Calculated properties

ZrTiGe (P-62m, No. 189) by optB88-vdW => volume 18.3 Å³ per atom
TiTaMo2 (F-43m, No. 216) by GGA-PBEsol => lowest optical phonon at the zone centre (negative if imaginary) 166.5 cm⁻¹, electron-phonon coupling constant λ 0.589, electrons' mean free path at 300 K 4.901 nm
L12 CrNi3 (Pm-3m, No. 221), [001] axis strained uniaxially by +2% by MS-PBEl => volume 11.0 Å³ per atom
Sr2AuAs (Fm-3m, No. 225), in the Ba2AuAs lattice by HSE => calculated smallest direct gap 0.845 eV
YC8 (P6/mmm, No. 191) by optB86b-vdW => density of states within about 0.2 eV of the Fermi level 0.189 states/eV per atom
GaAl2B2P5 (R3m, No. 160) by GGA-PBEsol => volume 16.7 Å³ per atom
PbCdSn2TeSe3 (Pmmm, No. 47) by DFT-LDA => volume 26.2 Å³ per atom
ScInGaAl3P6 (P3, No. 143) by PET-OMat-S+D3(BJ) (machine-learned potential) => bulk modulus 78 GPa
zinc metasilicate (R3c, No. 161) by r2SCAN+D3(BJ)-ATM => calculated band gap 4.64 eV
SnPtGe (F-43m, No. 216) by HISS => density of states within about 0.2 eV of the Fermi level 0.281 states/eV per atom, mean Fermi velocity 9.946 10⁵ m/s
Ga2S2Se (Cc, No. 9), -2% (001) biaxial strain by Hartree-Fock => volume 24.8 Å³ per atom
zinc selenide, [111] axis strained uniaxially by -3% by GGA-PBEsol => calculated smallest direct gap 1.132 eV [expt.: ZnSe (F-43m): band gap 2.7 eV (p-type)]
KHBr2 (R-3m, No. 166) by r2SCAN+D3(BJ) (remark: without LO-TO splitting) => highest zone-center phonon frequency 870 cm⁻¹
Cd2Hg4TeS3Se2 (P1, No. 1) by PET-OMAD-S (machine-learned potential) => transverse speed of sound in a polycrystal 1.417 km/s, elastic Debye temperature 157.4 K
NiGaO3 (P63/mmc), +1% biaxial strain in the (11-20) plane, other dimensions held by GGA-PBEsol => mean distance to the nearest neighbour 1.934 Å, shortest distance from O to its first shell of neighbours 1.818 Å, longest distance from O to its first shell of neighbours 2.046 Å
Mg3CdTe4 (P-4m2) by GGA-PBEsol (remark: without LO-TO splitting) => highest zone-center phonon frequency 279 cm⁻¹